Simulation summary

1. Sc₄Zr₃O₁₂ (scandium zirconate) (space group P1): r2SCAN shifted to the HSE06 gap refractive index at 589 nm (at 59° from a) 2.07, refractive index at 589 nm (at 35° from c) 2.10, refractive index at 589 nm (at 32° from a) 2.11
2. Li3CePu2Se6 (space group C2/m): r2SCAN shifted to the HSE06 gap refractive index at 589 nm (nearly perpendicular to the ab plane) 2.30, refractive index at 589 nm (along b) 2.50, refractive index at 589 nm (at 6° from a) 2.50
3. C₇H₅NO₅Pb (space group P2₁/c): r2SCAN+rVV10 shifted to the HSE06 gap refractive index at 589 nm (along c) 1.65, refractive index at 589 nm (along b) 2.00, refractive index at 589 nm (along a) 2.09
4. Ta₂CuLaO₇Br (space group P4/mmm): r2SCAN shifted to the HSE06 gap refractive index at 589 nm (across c) 2.60, refractive index at 589 nm (along c) 2.20
5. SnPb₃Br₈ (space group R3̄m): r2SCAN shifted to the HSE06 gap + SOC refractive index at 589 nm (across c) 2.45, refractive index at 589 nm (along c) 2.33
6. CsLaCuCl6 (space group C2): r2SCAN+rVV10 shifted to the HSE06 gap refractive index at 589 nm (at 39° from c) 1.64, refractive index at 589 nm (along b) 1.75, refractive index at 589 nm (at 48° from a) 1.77
7. Zr₂La₂O₅Se₂ (space group I4/mmm): r2SCAN shifted to the HSE06 gap refractive index at 589 nm (across c) 2.40, refractive index at 589 nm (along c) 2.37
8. KNd(CO3)2 (space group Pmn21): r2SCAN shifted to the HSE06 gap refractive index at 589 nm (along a) 1.68, refractive index at 589 nm (along b) 1.68, refractive index at 589 nm (along c) 1.64
9. Mo₄PuNa₄O₁₆ (space group I4₁/a): r2SCAN shifted to the HSE06 gap refractive index at 589 nm (across c) 1.95, refractive index at 589 nm (along c) 1.94
10. K2Li4BiSb (space group Pmm2): r2SCAN+rVV10 shifted to the HSE06 gap refractive index at 589 nm (along a) 3.03, refractive index at 589 nm (along b) 3.13, refractive index at 589 nm (along c) 3.45
11. ZrInI₆ (space group C2): r2SCAN+rVV10 shifted to the HSE06 gap refractive index at 589 nm (at 4° from a) 2.46, refractive index at 589 nm (along b) 2.53, refractive index at 589 nm (nearly perpendicular to the ab plane) 2.65
12. Hg₃Rb₂Te₄ (space group Pbcn): r2SCAN+rVV10 shifted to the HSE06 gap refractive index at 589 nm (along a) 3.24, refractive index at 589 nm (along b) 3.65, refractive index at 589 nm (along c) 3.47